Calculated properties

W3Re in Immm
functional: MACE-MPA-0 (machine-learned potential)
lowest optical phonon at the zone centre (negative if imaginary): 99.58 cm⁻¹

tetragonal tungsten(VI) oxide in P4/nmm, tetragonal
functional: rev-vdW-DF2
lowest optical phonon at the zone centre (negative if imaginary): -158.3 cm⁻¹